DFT results

Calculations on the reaction W(CO)6 → W(CO)5* + CO* on bare TiN(100) (1.16 nm² cell) with r2SCAN+rVV10 yield a Bader charge of the reacting Ti atom at the transition state of 1.88 e, a Bader charge of the reacting W atom at the transition state of 1.57 e and a Bader charge of the reacting C atom at the transition state of 0.60 e.